Q: What does r2SCAN on HSE06 geometries give for a platinum dopant on a silicon site (Pt_{Si}) in zinc-blende GeSi (F4̄3m) (an ordered alloy, charge +1, spin 1/2, about C3v symmetry, nucleus: Pt with 4 Ge at 2.42 to 2.43 Å, part of the defect and with the most spin) (remark: transition-metal guests' couplings missed their lab check; sensitive to the k-mesh; the orbital term is left out, and may be large; in a test radical the isotropic part was over 25% off the all-electron value)?
A: The b(¹⁹⁵Pt) (A∥ = a_iso + 2b) is 236 MHz.

Q: What does HSE06-D3//r2SCAN+rVV10 give for NO adsorbed on α-cristobalite SiO₂(101) with 4.9 F per nm² (associative (non-dissociative) adsorption at 0.61 nm⁻²) (remark: not checked against measurements)?
A: The energy of adsorption, negative when adsorption is favorable is -0.15 eV.

Task: estimate the RPBE//rev-vdW-DF2 result for Hf(HF)(NH)F adsorbed on the Hf/N-terminated HfN(100) surface (remark: the same calculation in rev-vdW-DF2 missed its lab check; some starts fell apart, so it may be short-lived).
Answer: formation energy relative to Hf(s), HF(g), NH₃(g) and H₂(g) -2.82 eV

Task: estimate the HISS result for a calcium–phosphorus defect pair (Ca_{Ga}–P_{N}) in hexagonal gallium nitride (spin-polarized, total moment 1 μB at charge state +2 and 0 μB at charge state +1, not the lowest-energy structure but a metastable one at charge state +2) (remark: it has rearranged away from the named sites; one charge is never the lowest (negative U); from an extrapolated curve; such barriers missed their lab check, and real ones can be far lower).
Answer: ΔEb for electron capture, q = +2 (classical, from potential energy curves along the configuration coordinate) 2.19 eV

Task: estimate the rev-vdW-DF2 result for solid La(C11H20NO2)3 (C11H20NO2 has SMILES COCCN=C(C)C=C([O-])C(C)(C)C) (hypothetical molecular crystal, P21/c, primitive cell containing 4 f.u., structure prototype: the Gd analog).
Answer: mean La–O bond distance 2.519 Å, mean La–N bond distance 2.656 Å, shortest intermolecular d(O···H) 2.33 Å, shortest intermolecular d(C···H) 2.63 Å and shortest intermolecular H···H distance 2.15 Å

Task: estimate the PBEsol on HSE06 geometries result for a gallium–carbon defect pair (Ga_{Si}–Cᵢ) in 4H-silicon carbide (P6₃mc) (4H polytype, charge 0, spin 1/2, on the quasi-cubic site of Si, about Cs symmetry, nucleus: C with 1 C at 1.28 Å, 2 Si at 1.80 to 1.97 Å and 1 Ga at 2.20 Å, part of the defect and with the most spin, mean of 2 alike).
Answer: ¹³C Fermi contact term a 78.8 MHz, ¹³C anisotropic hyperfine parameter b (A∥ = a + 2b) 24.9 MHz and net unpaired spin inside the atomic Voronoi polyhedron 0.262 electrons

Q: What does RPBE give for a single nickel adatom at the B-type step edge, with its triangular microfacet, on cobalt (0001) (remark: the same calculation in r2SCAN+rVV10 missed its lab check on metal adatoms)?
A: The E_ads at the step foot (vs. free atom, negative = bound) is -3.872 eV.

Task: estimate the r2SCAN result for ZnO (P63mc) (wurtzite structure, in compression along [2-1-10], other stresses relaxed) (remark: past the first instability in r2SCAN).
Answer: [0001] lateral strain at a longitudinal compressive strain of 26% 5.0 %, [0001] lateral strain at a longitudinal compressive strain of 28% 5.3 % and [0001] lateral strain at a longitudinal compressive strain of 30% 5.6 %

Task: estimate the DD-r2SCAN result for a mercury dopant on a gallium site (Hg_{Ga}) in zinc-blende gallium phosphide (most stable configuration of each charge state) (remark: not checked against measurements).
Answer: one third of the trace of the isotropic elastic dipole tensor, Tr(P)/3, in the -1 charge state with the Fermi energy at the valence-band edge (positive if the defect expands the lattice) 4.7 eV

Task: estimate the PBEsol on rescaled r2SCAN geometries result for a free-standing 0.46 nm thick (010) film of RhSi (Pnma) (3 atomic layers) (remark: functionals differ widely on its moments).
Answer: Fermi-level DOS per atom 0.885 states/(eV atom)

Q: What does r2SCAN give for an arsenic–copper defect pair (As_{Ga}–Cu_{Ga}) in zinc-blende gallium arsenide (F4̄3m) (charge 0, atom: Cu with 4 As at 2.32 to 2.36 Å, part of the defect)?
A: The ground-state Bader charge of Cu is 0.19 e.

Task: estimate the HSE06 on r2SCAN geometries result for a Ga atom (bonded to 4 O; 3.38 Å from the defect) at an O vacancy (charge +2; the missing O was bonded to 3 Ga; nearest metals Ga at 1.4 Å, Ga at 2.2 Å, Ga at 2.4 Å, Ga at 3.4 Å and Ga at 3.5 Å) in a-In-Ga-O (cation ratio In:Ga = 1:5) (remark: such values missed their lab check; a learned potential made the glass; the structure isn't a minimum in HSE06; includes a lasting rearrangement of the glass).
Answer: quadrupole interaction constant C_Q of the ⁷¹Ga nucleus 15.9 MHz